* rutile CrO2 [#136]: r2SCAN+U CV/V (r2SCAN+U, harmonic, T = 298 K) 3.10 MJ/(m³·K)
* monoclinic Cr3O5 [#15]: r2SCAN+U CV/V (r2SCAN+U, harmonic, T = 298 K) 2.98 MJ/(m³·K)
* CoO(OH) [Pnma]: r2SCAN+U CV/V (r2SCAN+U, harmonic, T = 298 K) 3.00 MJ/(m³·K)
* manganosite (MnO): derived from harmonic phonons (r2SCAN+U, with PBEsol+U's Born charges) CV/V (r2SCAN+U, harmonic, T = 298 K) 3.25 MJ/(m³·K)
* Li3UF6 [C2/m]: derived from harmonic phonons (r2SCAN+U, with PBEsol+U's Born charges) CV/V (r2SCAN+U, harmonic, T = 298 K) 3.22 MJ/(m³·K)